Relaxed structures from a DFT study of these cases, among others:
- the reaction O(surface) + 2 HF(g) → 2 F(surface) + H2O(g) on fluorinated α-Al2O3(0001), with 15.3 bridging F per nm², after replacing 0.7 O per nm² by 2 F each
- the reaction O(surface) + F2(g) → 2 F(surface) + 1/2 O2(g) on fluorinated α-Al2O3(0001), with 15.3 bridging F per nm², after replacing 0.7 O per nm² by 2 F each
- the removal of one surface atom as AlF3(g) on fluorinated α-Al2O3(0001), with 15.3 bridging F per nm², after replacing 0.7 O per nm² by 2 F each
- the reaction O(surface) + 2 HF(g) → 2 F(surface) + H2O(g) on fluorinated α-Al2O3(0001), with 15.3 bridging F per nm², after replacing 1.5 O per nm² by 2 F each
- the reaction O(surface) + F2(g) → 2 F(surface) + 1/2 O2(g) on fluorinated α-Al2O3(0001), with 15.3 bridging F per nm², after replacing 1.5 O per nm² by 2 F each
- the removal of one surface atom as AlF3(g) on fluorinated α-Al2O3(0001), with 15.3 bridging F per nm², after replacing 1.5 O per nm² by 2 F each
- the reaction O(surface) + 2 HF(g) → 2 F(surface) + H2O(g) on fluorinated α-Al2O3(0001), with 15.3 bridging F per nm², after replacing 2.2 O per nm² by 2 F each
- the reaction O(surface) + F2(g) → 2 F(surface) + 1/2 O2(g) on fluorinated α-Al2O3(0001), with 15.3 bridging F per nm², after replacing 2.2 O per nm² by 2 F each

They can include metastable forms and reference structures, such as a clean host or a free molecule. Learned potentials proposed many of the starting structures, and made any amorphous part.

The surface at one coverage (Al42F44O41), relaxed in r2SCAN+rVV10 with the first 28 atoms held:
127
Lattice="12.5758 0 0 -6.2879 10.891 0 0 0 26" pbc="T T F"
F 10.91 0.639 2
F 1.387 1.123 2.001
F 3.873 1.349 2.001
F 6.419 2.195 2.001
F 9.472 2.679 2
F -0.618 2.905 2
F 1.928 3.751 2
F 4.981 4.235 2
F 7.466 4.461 2
F -2.563 5.307 2
F 0.489 5.791 2
F 2.975 6.017 2
F 5.521 6.863 2
F -4.002 7.347 2
F -1.516 7.573 2
F 1.03 8.419 2.001
F 4.082 8.903 2
F 6.568 9.129 2
F -3.462 9.975 2
F -0.409 10.459 2
F 2.077 10.684 2
Al 5.391 1.038 2.824
Al 0.899 2.593 2.824
Al 8.984 4.149 2.824
Al 4.492 5.705 2.824
Al 0.001 7.261 2.824
Al -4.491 8.817 2.824
Al 3.594 10.373 2.824
Al 1.786 5.187 3.146
Al -2.698 6.744 3.15
Al 2.695 0.515 3.151
Al 10.777 2.076 3.151
Al 6.295 3.642 3.165
Al 5.4 8.289 3.162
Al 0.896 9.855 3.152
O 7.88 3.164 4.036
O 8.727 5.58 4.049
O -3.095 8.354 4.035
O 4.279 0.085 4.067
O 6.775 0.552 4.067
O 9.607 0.917 4.069
O -0.214 1.633 4.069
O 2.281 2.108 4.067
O 5.114 2.488 4.069
O 10.375 3.658 4.065
O 0.619 4.037 4.068
O 3.368 4.731 4.059
O 5.866 5.258 4.103
O -1.11 6.302 4.067
O 1.385 6.776 4.065
O 4.194 7.145 4.073
O 6.956 7.838 4.096
O -0.275 8.704 4.068
O 2.481 9.414 4.071
O 4.979 9.887 4.075
O -4.777 10.259 4.069
Al 12.572 0.004 4.88
Al 8.083 1.553 4.877
Al 3.587 3.091 4.881
Al -0.91 4.668 4.88
Al 2.674 7.787 4.879
Al -1.803 9.338 4.875
Al 7.289 6.194 5.002
Al 5.399 1.039 5.428
Al 0.89 2.602 5.428
Al 8.97 4.132 5.417
Al 4.421 5.671 5.354
Al -0.02 7.265 5.429
Al -4.494 8.812 5.421
Al 3.591 10.38 5.429
O 7.451 4.739 6.148
O 8.358 0.111 6.248
O 1.113 0.968 6.247
O 3.879 1.684 6.241
O 6.7 2.045 6.238
O 9.198 2.507 6.236
O -0.627 3.234 6.247
O 2.205 3.597 6.245
O 4.7 4.112 6.243
O -2.308 5.145 6.237
O 0.205 5.637 6.246
O 2.968 6.338 6.244
F 5.646 6.769 6.23
O 8.307 7.218 6.173
O -1.541 7.897 6.235
O 1.305 8.263 6.242
O -3.19 9.835 6.234
O -0.688 10.298 6.244
O 11.189 0.486 6.253
O 3.816 8.748 6.264
O 6.556 9.443 6.271
Al 6.333 3.716 7.094
Al -2.809 6.739 7.103
Al 2.707 0.526 7.162
Al 10.77 2.09 7.165
Al 1.782 5.184 7.168
Al 5.388 8.362 7.21
Al 0.888 9.862 7.167
Al 0.008 0.035 7.48
Al 8.069 1.578 7.473
Al 3.618 3.127 7.478
Al -0.926 4.7 7.474
Al 2.689 7.783 7.472
Al -1.814 9.315 7.468
F 7.053 0.415 8.315
F 9.584 1.263 8.317
F -0.493 1.492 8.318
F 2.595 1.964 8.314
F 5.149 2.853 8.283
F 7.608 3.082 8.29
F -1.942 3.53 8.311
F 0.59 4.379 8.317
F 3.099 4.584 8.317
F -1.448 6.163 8.283
F 1.677 6.628 8.318
F 4.23 7.468 8.311
F -2.886 8.176 8.292
F -0.295 9.018 8.308
F 2.204 9.244 8.317
F -4.774 10.599 8.32
F -2.283 10.79 8.31
F 6.098 5.124 8.355
F 8.697 5.875 8.41
F 6.69 7.713 8.354
F 5.273 9.769 8.351
Al 7.175 6.231 9.08
F 7.132 6.269 10.703

The surface at one coverage (Al42F46O40), relaxed in r2SCAN+rVV10 with the first 28 atoms held:
128
Lattice="12.5758 0 0 -6.2879 10.891 0 0 0 26" pbc="T T F"
F 10.91 0.639 2
F 1.387 1.123 2.001
F 3.873 1.349 2.001
F 6.419 2.195 2.001
F 9.472 2.679 2
F -0.618 2.905 2
F 1.928 3.751 2
F 4.981 4.235 2
F 7.466 4.461 2
F -2.563 5.307 2
F 0.489 5.791 2
F 2.975 6.017 2
F 5.521 6.863 2
F -4.002 7.347 2
F -1.516 7.573 2
F 1.03 8.419 2.001
F 4.082 8.903 2
F 6.568 9.129 2
F -3.462 9.975 2
F -0.409 10.459 2
F 2.077 10.684 2
Al 5.391 1.038 2.824
Al 0.899 2.593 2.824
Al 8.984 4.149 2.824
Al 4.492 5.705 2.824
Al 0.001 7.261 2.824
Al -4.491 8.817 2.824
Al 3.594 10.373 2.824
Al 5.387 8.312 3.144
Al 2.697 0.509 3.151
Al 10.777 2.067 3.156
Al 6.298 3.624 3.17
Al 1.795 5.19 3.152
Al -2.686 6.746 3.154
Al 0.899 9.858 3.151
O 6.776 0.548 4.035
O 4.271 0.092 4.073
O 9.605 0.93 4.073
O -0.21 1.634 4.07
O 2.276 2.094 4.062
O 5.105 2.503 4.079
O 7.892 3.199 4.077
O 10.389 3.673 4.06
O 0.635 4.033 4.071
O 3.396 4.739 4.074
O 5.892 5.224 4.1
O 8.708 5.593 4.067
O -1.106 6.297 4.062
O 1.393 6.777 4.062
O 4.219 7.148 4.066
O 6.964 7.869 4.058
O -3.105 8.338 4.071
O -0.277 8.699 4.065
O 2.49 9.405 4.053
O 4.986 9.892 4.064
O -4.77 10.257 4.068
Al 0 0.001 4.888
Al 8.06 1.529 4.924
Al 3.552 3.076 4.851
Al -0.878 4.675 4.889
Al 7.206 6.279 4.858
Al 2.682 7.794 4.886
Al -1.787 9.355 4.889
Al 0.891 2.588 5.443
Al 9.049 4.105 5.378
Al 4.488 5.762 5.383
Al -0.003 7.271 5.431
Al -4.48 8.824 5.441
Al 3.601 10.373 5.436
Al 5.442 1.064 5.465
O 8.395 0.084 6.237
O 11.203 0.48 6.246
O 1.125 0.959 6.249
O 6.766 1.962 6.196
O 2.24 3.586 6.233
F 4.651 4.128 6.219
F 7.548 4.807 6.185
O -2.286 5.144 6.23
O 0.217 5.627 6.236
O 2.982 6.331 6.229
O 8.271 7.161 6.234
O -1.529 7.885 6.239
O 1.317 8.26 6.237
O 3.828 8.722 6.235
O 6.569 9.436 6.248
O -3.182 9.826 6.248
O -0.689 10.284 6.236
O 3.921 1.724 6.287
O 9.2 2.556 6.276
O -0.62 3.222 6.252
O 5.816 6.64 6.265
Al 1.805 5.184 7.146
Al 2.702 0.519 7.182
Al 10.751 2.062 7.196
Al -2.712 6.733 7.151
Al 5.399 8.291 7.179
Al 0.922 9.888 7.167
Al 7.985 1.672 7.49
Al 3.642 3.091 7.541
Al -0.893 4.66 7.486
Al 2.696 7.785 7.481
Al -1.783 9.326 7.486
Al 6.287 10.89 7.488
Al 7.115 6.151 7.551
F 7.041 0.415 8.296
F 9.545 1.254 8.288
F -0.501 1.457 8.326
F 2.549 1.961 8.317
F -1.913 3.516 8.332
F 0.64 4.349 8.297
F 3.151 4.61 8.263
F 8.684 5.84 8.262
F -1.397 6.13 8.301
F 1.672 6.616 8.296
F 4.215 7.447 8.303
F 6.697 7.666 8.322
F -2.842 8.166 8.296
F -0.266 9.015 8.302
F 2.22 9.246 8.314
F 5.265 9.724 8.316
F -4.772 10.576 8.317
F -2.276 10.803 8.312
F 6.181 4.987 8.383
F 4.983 2.893 8.625
F 7.688 3.029 8.586
Al 6.348 3.466 9.7
F 6.342 2.051 10.562
F 6.482 4.693 10.794

The surface at one coverage (Al42F48O39), relaxed in r2SCAN+rVV10 with the first 28 atoms held:
129
Lattice="12.5758 0 0 -6.2879 10.891 0 0 0 26" pbc="T T F"
F 10.91 0.639 2
F 1.387 1.123 2.001
F 3.873 1.349 2.001
F 6.419 2.195 2.001
F 9.472 2.679 2
F -0.618 2.905 2
F 1.928 3.751 2
F 4.981 4.235 2
F 7.466 4.461 2
F -2.563 5.307 2
F 0.489 5.791 2
F 2.975 6.017 2
F 5.521 6.863 2
F -4.002 7.347 2
F -1.516 7.573 2
F 1.03 8.419 2.001
F 4.082 8.903 2
F 6.568 9.129 2
F -3.462 9.975 2
F -0.409 10.459 2
F 2.077 10.684 2
Al 5.391 1.038 2.824
Al 0.899 2.593 2.824
Al 8.984 4.149 2.824
Al 4.492 5.705 2.824
Al 0.001 7.261 2.824
Al -4.491 8.817 2.824
Al 3.594 10.373 2.824
Al 2.705 0.518 3.15
Al 10.773 2.088 3.14
Al 1.789 5.175 3.144
Al 0.894 9.858 3.149
Al 6.298 3.65 3.166
Al -2.707 6.732 3.161
Al 5.41 8.281 3.174
O 7.889 3.154 4.024
O -3.078 8.361 4.031
O 4.286 0.081 4.064
O 6.783 0.549 4.064
O 9.613 0.918 4.069
O -0.224 1.645 4.061
O 2.282 2.111 4.073
O 5.117 2.483 4.07
O 10.381 3.658 4.063
O 0.618 4.033 4.072
O 3.365 4.748 4.073
O 5.866 5.244 4.075
O 8.716 5.584 4.065
O -1.11 6.301 4.074
O 1.373 6.754 4.058
O 4.189 7.168 4.078
O 6.973 7.864 4.106
O -0.259 8.7 4.071
O 2.495 9.407 4.074
O 4.99 9.887 4.105
O -4.77 10.265 4.065
Al 0.02 0.05 4.844
Al 2.634 7.747 4.832
Al 8.072 1.567 4.882
Al 3.601 3.109 4.888
Al -0.911 4.667 4.891
Al -1.779 9.342 4.884
Al 7.239 6.193 5.09
Al 5.402 1.046 5.433
Al 0.902 2.607 5.44
Al 8.982 4.134 5.416
Al 4.484 5.689 5.386
Al -0.037 7.255 5.446
Al -4.417 8.766 5.372
Al 3.59 10.431 5.382
O 7.474 4.694 6.142
O 8.374 0.098 6.234
O 1.092 0.943 6.24
O 3.876 1.676 6.239
O 6.713 2.034 6.24
O 9.222 2.486 6.23
O 4.704 4.095 6.249
F 5.74 6.65 6.159
O 8.319 7.229 6.187
O -1.536 7.894 6.246
O 1.338 8.249 6.231
F 3.759 8.791 6.226
F 6.648 9.481 6.209
O -3.184 9.828 6.222
O -0.678 10.294 6.236
O 11.209 0.404 6.282
O -0.62 3.213 6.255
O 2.21 3.601 6.252
O -2.298 5.135 6.252
O 0.215 5.63 6.254
O 3.015 6.381 6.274
Al 2.708 0.514 7.147
Al 6.355 3.737 7.134
Al 0.899 9.857 7.148
Al 10.783 2.074 7.183
Al 1.786 5.175 7.18
Al -2.867 6.712 7.183
Al 8.079 1.572 7.475
Al 3.632 3.117 7.485
Al -0.934 4.693 7.492
Al 2.714 7.753 7.5
Al -1.801 9.297 7.474
Al 6.264 10.851 7.518
F 7.07 0.393 8.303
F 9.598 1.226 8.306
F -0.491 1.435 8.331
F 2.584 1.948 8.3
F 5.156 2.84 8.294
F 7.628 3.051 8.304
F -1.925 3.499 8.324
F 0.593 4.371 8.321
F 3.104 4.581 8.32
F -1.461 6.144 8.31
F 1.666 6.624 8.323
F -2.856 8.182 8.32
F -0.26 9.008 8.293
F 2.262 9.259 8.265
F -4.768 10.537 8.274
F -2.278 10.783 8.296
F 6.179 5.101 8.363
F 8.625 5.891 8.394
F 4.126 7.537 8.54
F 5.398 9.663 8.474
F 7.009 7.78 8.935
Al 7.194 6.026 9.45
Al 5.391 8.206 9.592
F 5.642 6.582 10.291
F 7.892 5.405 10.797
F 5.004 9.068 10.928

The surface at one coverage (Al42F50O38), relaxed in r2SCAN+rVV10 with the first 28 atoms held:
130
Lattice="12.5758 0 0 -6.2879 10.891 0 0 0 26" pbc="T T F"
F 10.91 0.639 2
F 1.387 1.123 2.001
F 3.873 1.349 2.001
F 6.419 2.195 2.001
F 9.472 2.679 2
F -0.618 2.905 2
F 1.928 3.751 2
F 4.981 4.235 2
F 7.466 4.461 2
F -2.563 5.307 2
F 0.489 5.791 2
F 2.975 6.017 2
F 5.521 6.863 2
F -4.002 7.347 2
F -1.516 7.573 2
F 1.03 8.419 2.001
F 4.082 8.903 2
F 6.568 9.129 2
F -3.462 9.975 2
F -0.409 10.459 2
F 2.077 10.684 2
Al 5.391 1.038 2.824
Al 0.899 2.593 2.824
Al 8.984 4.149 2.824
Al 4.492 5.705 2.824
Al 0.001 7.261 2.824
Al -4.491 8.817 2.824
Al 3.594 10.373 2.824
Al 6.286 3.632 3.135
Al 2.696 0.521 3.153
Al 10.788 2.08 3.155
Al 1.794 5.182 3.154
Al -2.684 6.735 3.171
Al 5.389 8.304 3.153
Al 0.891 9.854 3.156
O -0.199 1.614 4.03
O -4.789 10.26 4.028
O 4.309 0.09 4.081
O 6.786 0.584 4.064
O 9.609 0.923 4.065
O 2.299 2.109 4.067
O 5.107 2.503 4.058
O 7.86 3.196 4.065
O 10.362 3.681 4.064
O 0.645 4.046 4.07
O 3.382 4.751 4.072
O 5.872 5.207 4.062
O 8.686 5.604 4.087
O -1.102 6.281 4.107
O 1.387 6.781 4.087
O 4.219 7.145 4.075
O 6.975 7.852 4.073
O -3.117 8.314 4.073
O -0.286 8.734 4.067
O 2.478 9.414 4.072
O 4.976 9.886 4.067
Al 12.569 0.009 4.881
Al 8.106 1.555 4.884
Al 3.578 3.128 4.895
Al 7.131 6.212 4.863
Al 2.702 7.791 4.891
Al -1.863 9.341 4.938
Al -0.849 4.608 4.986
Al 5.405 1.148 5.368
Al 0.918 2.55 5.433
Al 8.951 4.129 5.374
Al 4.483 5.708 5.449
Al 0.022 7.241 5.414
Al -4.49 8.9 5.386
Al 3.605 10.373 5.437
O -0.596 3.169 6.137
F -2.325 5.085 6.146
F -1.4 8.024 6.091
O -3.187 9.824 6.131
O 11.202 0.483 6.231
O 1.143 0.925 6.228
O 3.91 1.657 6.246
O 6.712 2.068 6.242
O 9.196 2.524 6.205
O 5.837 6.695 6.238
F 8.256 7.243 6.221
O 3.807 8.729 6.246
O 6.567 9.439 6.223
F -0.549 10.421 6.181
O 8.367 0.108 6.26
O 2.207 3.58 6.252
O 4.713 4.078 6.253
O 7.529 4.837 6.288
O 2.951 6.326 6.254
O 1.294 8.275 6.271
O 0.122 5.66 6.364
Al 10.844 2.148 7.096
Al 2.803 0.377 7.165
Al 6.291 3.651 7.192
Al 1.754 5.154 7.175
Al 5.419 8.298 7.155
Al 0.934 9.844 7.233
Al 0.035 0.027 7.476
Al 8.127 1.58 7.477
Al 3.589 3.07 7.497
Al 2.713 7.756 7.492
Al 7.3 6.21 7.568
F -1.612 6.69 8.033
F -1.979 3.638 8.132
Al -0.981 5.075 8.06
F 7.084 0.423 8.311
F 9.655 1.317 8.284
F -0.458 1.52 8.277
F 2.604 1.874 8.297
F 5.122 2.814 8.323
F 7.622 3.046 8.305
F 3.073 4.543 8.316
F 6.186 5.088 8.329
F 1.67 6.617 8.333
F 4.247 7.452 8.299
F 6.768 7.718 8.268
F -0.299 9.103 8.296
F 2.231 9.224 8.348
F 5.286 9.744 8.292
F -4.746 10.538 8.297
F -2.188 10.751 8.317
F 0.585 4.395 8.399
F 8.703 5.995 8.569
F -3.059 8.479 9.052
Al -1.618 9.453 9.449
Al -2.549 6.801 9.71
F -1.498 5.306 9.794
F -1.205 7.878 10.267
F -1.32 10.463 10.705
F -3.501 6.667 11.047

The surface at one coverage (Al42F54O36), relaxed in r2SCAN+rVV10 with the first 28 atoms held:
132
Lattice="12.5758 0 0 -6.2879 10.891 0 0 0 26" pbc="T T F"
F 10.91 0.639 2
F 1.387 1.123 2.001
F 3.873 1.349 2.001
F 6.419 2.195 2.001
F 9.472 2.679 2
F -0.618 2.905 2
F 1.928 3.751 2
F 4.981 4.235 2
F 7.466 4.461 2
F -2.563 5.307 2
F 0.489 5.791 2
F 2.975 6.017 2
F 5.521 6.863 2
F -4.002 7.347 2
F -1.516 7.573 2
F 1.03 8.419 2.001
F 4.082 8.903 2
F 6.568 9.129 2
F -3.462 9.975 2
F -0.409 10.459 2
F 2.077 10.684 2
Al 5.391 1.038 2.824
Al 0.899 2.593 2.824
Al 8.984 4.149 2.824
Al 4.492 5.705 2.824
Al 0.001 7.261 2.824
Al -4.491 8.817 2.824
Al 3.594 10.373 2.824
Al 2.685 0.517 3.16
Al 10.787 2.06 3.153
Al 6.293 3.641 3.16
Al 1.806 5.199 3.153
Al -2.71 6.744 3.153
Al 5.39 8.298 3.152
Al 0.906 9.845 3.16
O 9.572 0.92 4.035
O 3.401 4.717 4.035
O -3.09 8.366 4.035
O 4.277 0.088 4.081
O 6.77 0.548 4.081
O -0.181 1.643 4.087
O 2.292 2.131 4.071
O 5.125 2.477 4.081
O 7.886 3.174 4.071
O 10.393 3.654 4.061
O 0.623 4.061 4.061
O 5.917 5.217 4.088
O 8.701 5.56 4.087
O -1.132 6.288 4.061
O 1.364 6.8 4.087
O 4.236 7.144 4.061
O 6.967 7.875 4.061
O -0.295 8.699 4.071
O 2.459 9.383 4.087
O 4.968 9.875 4.061
O -4.78 10.294 4.088
Al 8.073 1.544 4.889
Al 3.611 3.107 4.889
Al -0.898 4.668 4.907
Al -1.8 9.352 4.889
Al 7.216 6.297 4.955
Al 2.745 7.718 4.955
Al 6.211 10.879 4.955
Al 5.391 1.037 5.449
Al 0.927 2.699 5.374
Al 9.062 4.073 5.373
Al 4.47 5.679 5.402
Al -0.104 7.231 5.374
Al -4.456 8.81 5.402
Al 3.583 10.405 5.402
O 11.168 0.493 6.12
O 2.974 6.313 6.121
F 5.814 6.562 6.136
O 8.318 7.198 6.121
F 3.675 8.799 6.136
F 6.682 9.533 6.136
F 1.237 1.068 6.206
O 9.215 2.485 6.239
O -0.573 3.222 6.242
O 2.225 3.626 6.239
F 7.493 4.62 6.206
O -2.311 5.109 6.242
O 0.192 5.672 6.242
O -1.556 7.893 6.239
F 1.153 8.316 6.206
O 8.346 0.09 6.266
O 3.864 1.663 6.276
O 6.696 2.046 6.276
O 4.734 4.071 6.266
O -3.196 9.843 6.266
O -0.676 10.293 6.276
Al 2.729 0.494 7.245
Al 10.904 1.943 7.152
Al 6.251 3.615 7.245
Al 1.85 5.359 7.152
Al -2.87 6.701 7.152
Al 0.904 9.895 7.245
Al 8.137 1.575 7.484
Al 3.552 3.148 7.485
Al -0.897 4.668 7.507
Al -1.805 9.281 7.485
F 9.646 1.202 8.305
F -0.386 1.388 8.298
F 2.537 1.959 8.316
F 7.615 3.049 8.316
F -1.852 3.426 8.294
F 0.656 4.461 8.294
F 3.12 4.641 8.306
F 8.582 5.866 8.298
F -1.495 6.116 8.294
F 1.688 6.75 8.298
F -2.882 8.161 8.306
F -0.268 8.996 8.316
F 7.085 0.44 8.354
F 5.061 2.804 8.355
F 6.151 5.052 8.353
F 2.199 9.262 8.353
F -4.754 10.58 8.353
F -2.262 10.759 8.354
F 4.127 7.389 8.547
F 6.81 7.659 8.547
F 5.235 9.848 8.547
Al 0.136 0.046 9.371
Al 7.159 6.085 9.371
Al 2.589 7.874 9.371
Al 5.39 8.299 9.516
F 5.783 6.787 10.386
F 3.885 8.714 10.387
F 6.503 9.395 10.387
F 0.382 1.024 10.665
F 7.884 5.385 10.666
F 1.62 7.596 10.666
